First-principles data

When an unsupported (001) nanosheet comprising 5 cationic layers of orthorhombic Pbcn-ZrO2 (Miller indices referred to a 5.0 × 5.6 × 5.2 Å cell, clean surface) is calculated with PBEsol on r2SCAN+rVV10 geometries (remark: not checked against measurements), the parent-crystal ΔE vs. bulk monoclinic (P21/c) is 159.5 meV per cation.

When an unsupported 2-cation-layer HfO2 (001) slab cleaved from the tetragonal P42/nmc phase (indexed with a = 3.6 Å, b = 3.6 Å, c = 5.2 Å, no adsorbates, symmetry imposed) is calculated with PBEsol on r2SCAN+rVV10 geometries (remark: not checked against measurements), the parent-crystal ΔE vs. bulk monoclinic (P21/c) is 134.8 meV per cation.

We ran HSE06 on r2SCAN+rVV10 geometries on a free-standing (001) film of 6 cation layers cut from tetragonal (P42/nmc) Hf0.5Zr0.5O2 (indexed on a 3.6 × 3.6 × 5.2 Å cell, Hf and Zr in alternate planes, with 1 NH3 taken up on each face per 26 Å² cell) (remark: not checked against measurements) and found that its parent-crystal ΔE vs. bulk monoclinic (P21/c) is 124.3 meV per cation.